First-principles data

| Crystal | Space group | Method | Result |
|---|---|---|---|
| T2-MgAl₂C₂ | P3̄m1 | DFT-r2SCAN | electrons per atom (filled shells, Al 3p) 1.7; electrons per atom (filled shells, C 2p) 4.0; band centre from the valence band top (filled shells, C 2p) -2.77 eV |
| PdPt₂B | Cmcm | DFT-r2SCAN | electrons per atom (filled shells, Pd 4d) 9.3; band centre from the Fermi level (filled shells, Pd 4d) -2.77 eV; electrons per atom (filled shells, Pt 5d) 8.9; band centre from the Fermi level (filled shells, Pt 5d) -3.79 eV; electrons per atom (filled shells, B 2p) 2.4; band centre from the Fermi level (filled shells, B 2p) -5.64 eV |
| YAu₂Al₄Si | P4/nmm | DFT-r2SCAN | electrons per atom (filled shells, Si 3p) 3.2; band centre from the Fermi level (filled shells, Si 3p) -3.90 eV |
| LaAuAl₄Ge₂ | R3̄m | DFT-r2SCAN | electrons per atom (filled shells, Al 3p) 2.0; band centre from the Fermi level (filled shells, Al 3p) -4.38 eV; electrons per atom (filled shells, Ge 4s) 1.3; band centre from the Fermi level (filled shells, Ge 4s) -9.13 eV; electrons per atom (filled shells, Ge 4p) 3.1; band centre from the Fermi level (filled shells, Ge 4p) -3.15 eV |